DFT results

Crystal, Symmetry, Case, Functional, Result
Li3F2, R-3m, -, "r2SCAN+rVV10, for the best-conducting or the mean polarisation", photon energy for an interband contribution of 1 to the imaginary permittivity (light polarized along the best-conducting direction or polarization-averaged) 11.19 eV; lowest plasmon resonance energy (max-conductivity or avg. polarization) 3.55 eV
Sc3Te4, R3m, -, "r2SCAN, for the best-conducting or the mean polarisation", photon energy for an interband contribution of 1 to the imaginary permittivity (light polarized along the best-conducting direction or polarization-averaged) 0.45 eV
LiYB12 (lithium yttrium boride), "Fm-3m, No. 225", -, "r2SCAN, for the best-conducting or the mean polarisation", photon energy for an interband contribution of 1 to the imaginary permittivity (light polarized along the best-conducting direction or polarization-averaged) 2.22 eV; lowest plasmon resonance energy (max-conductivity or avg. polarization) 0.52 eV
AlB2 (aluminum boride), "P6/mmm, No. 191", -, "r2SCAN, for the best-conducting or the mean polarisation", photon energy for an interband contribution of 1 to the imaginary permittivity (light polarized along the best-conducting direction or polarization-averaged) 3.80 eV; lowest plasmon resonance energy (max-conductivity or avg. polarization) 3.10 eV
Y2ScTe4 (yttrium scandium telluride), "C2/m, No. 12", -, "r2SCAN, for the best-conducting or the mean polarisation", photon energy for an interband contribution of 1 to the imaginary permittivity (light polarized along the best-conducting direction or polarization-averaged) 0.34 eV
Y2ZrN3 (yttrium zirconium nitride), "P-3m1, No. 164", -, "r2SCAN, for the best-conducting or the mean polarisation", photon energy for an interband contribution of 1 to the imaginary permittivity (light polarized along the best-conducting direction or polarization-averaged) 0.37 eV; lowest plasmon resonance energy (max-conductivity or avg. polarization) 1.95 eV
NbMoSe4, P-6m2, -, "r2SCAN, for the best-conducting or the mean polarisation", photon energy for an interband contribution of 1 to the imaginary permittivity (light polarized along the best-conducting direction or polarization-averaged) 0.76 eV; lowest plasmon resonance energy (max-conductivity or avg. polarization) 0.59 eV
Sc4CP2, "R-3m, No. 166", -, "r2SCAN, for the best-conducting or the mean polarisation", photon energy for an interband contribution of 1 to the imaginary permittivity (light polarized along the best-conducting direction or polarization-averaged) 0.31 eV
IrWO6 (iridium tungsten oxide), "P21/c, No. 14", -, "r2SCAN, for the best-conducting or the mean polarisation", photon energy for an interband contribution of 1 to the imaginary permittivity (light polarized along the best-conducting direction or polarization-averaged) 0.33 eV
Cs3In2Sb2, Immm, -, "r2SCAN+rVV10, for the best-conducting or the mean polarisation", photon energy for an interband contribution of 1 to the imaginary permittivity (light polarized along the best-conducting direction or polarization-averaged) 1.38 eV; lowest plasmon resonance energy (max-conductivity or avg. polarization) 0.61 eV
InSb4Te7, "P-3m1, No. 164", -, "r2SCAN+rVV10, for the best-conducting or the mean polarisation", photon energy for an interband contribution of 1 to the imaginary permittivity (light polarized along the best-conducting direction or polarization-averaged) 0.33 eV
La4B2N5, "C2/m, No. 12", -, "r2SCAN, for the best-conducting or the mean polarisation", photon energy for an interband contribution of 1 to the imaginary permittivity (light polarized along the best-conducting direction or polarization-averaged) 0.92 eV; lowest plasmon resonance energy (max-conductivity or avg. polarization) 0.88 eV
CaMgBi intermetallic, "I4/mmm, No. 139", -, "r2SCAN+rVV10, for the best-conducting or the mean polarisation", photon energy for an interband contribution of 1 to the imaginary permittivity (light polarized along the best-conducting direction or polarization-averaged) 0.77 eV
Sc3P2Te, "P63/mmc, No. 194", -, "r2SCAN, for the best-conducting or the mean polarisation", photon energy for an interband contribution of 1 to the imaginary permittivity (light polarized along the best-conducting direction or polarization-averaged) 0.69 eV
RbB6, Pm-3m, -, "r2SCAN, for the best-conducting or the mean polarisation", photon energy for an interband contribution of 1 to the imaginary permittivity (light polarized along the best-conducting direction or polarization-averaged) 0.39 eV; lowest plasmon resonance energy (max-conductivity or avg. polarization) 1.99 eV
MoGeSi, "I4mm, No. 107", -, "r2SCAN, for the best-conducting or the mean polarisation", photon energy for an interband contribution of 1 to the imaginary permittivity (light polarized along the best-conducting direction or polarization-averaged) 0.72 eV
Rb3Ga2As2 (rubidium gallium arsenide), "Immm, No. 71", -, "r2SCAN, for the best-conducting or the mean polarisation", photon energy for an interband contribution of 1 to the imaginary permittivity (light polarized along the best-conducting direction or polarization-averaged) 1.81 eV; lowest plasmon resonance energy (max-conductivity or avg. polarization) 0.74 eV
Sr2Ta5O9 (strontium tantalum oxide), "P4/mmm, No. 123", -, "r2SCAN, for the best-conducting or the mean polarisation", photon energy for an interband contribution of 1 to the imaginary permittivity (light polarized along the best-conducting direction or polarization-averaged) 0.91 eV; lowest plasmon resonance energy (max-conductivity or avg. polarization) 0.98 eV
KSmB12 (potassium samarium boride), "Fm-3m, No. 225", -, "r2SCAN, for the best-conducting or the mean polarisation", photon energy for an interband contribution of 1 to the imaginary permittivity (light polarized along the best-conducting direction or polarization-averaged) 1.90 eV; lowest plasmon resonance energy (max-conductivity or avg. polarization) 0.61 eV
Ca3Bi2O7 (calcium bismuth oxide), "Cmc21, No. 36", -, "r2SCAN, for the best-conducting or the mean polarisation", photon energy for an interband contribution of 1 to the imaginary permittivity (light polarized along the best-conducting direction or polarization-averaged) 2.38 eV; lowest plasmon resonance energy (max-conductivity or avg. polarization) 1.40 eV
HfTi4Se10, C2/m, -, "r2SCAN+D4, for the best-conducting or the mean polarisation", photon energy for an interband contribution of 1 to the imaginary permittivity (light polarized along the best-conducting direction or polarization-averaged) 0.37 eV
delafossite CoPdO2, R-3m, -, "r2SCAN, for the best-conducting or the mean polarisation", photon energy for an interband contribution of 1 to the imaginary permittivity (light polarized along the best-conducting direction or polarization-averaged) 0.72 eV
SnSbSe3, "R3m, No. 160", "wavelength: 633, thickness: 10", "r2SCAN+rVV10, for the best-conducting or the mean polarisation", photon energy for an interband contribution of 1 to the imaginary permittivity (light polarized along the best-conducting direction or polarization-averaged) 0.38 eV
SmTaN2, P63/mmc, -, "r2SCAN, for the best-conducting or the mean polarisation", photon energy for an interband contribution of 1 to the imaginary permittivity (light polarized along the best-conducting direction or polarization-averaged) 0.75 eV
CaIn2Bi2, P63/mmc, -, "r2SCAN, for the best-conducting or the mean polarisation", photon energy for an interband contribution of 1 to the imaginary permittivity (light polarized along the best-conducting direction or polarization-averaged) 0.45 eV
Y3Te4 (yttrium telluride), "R3m, No. 160", -, "r2SCAN, for the best-conducting or the mean polarisation", photon energy for an interband contribution of 1 to the imaginary permittivity (light polarized along the best-conducting direction or polarization-averaged) 0.69 eV
L21 Ru2CrSn, -, -, "r2SCAN, for the best-conducting or the mean polarisation", photon energy for an interband contribution of 1 to the imaginary permittivity (light polarized along the best-conducting direction or polarization-averaged) 0.52 eV
YNiC2 (yttrium nickel carbide), "Amm2, No. 38", -, "r2SCAN, for the best-conducting or the mean polarisation", photon energy for an interband contribution of 1 to the imaginary permittivity (light polarized along the best-conducting direction or polarization-averaged) 0.40 eV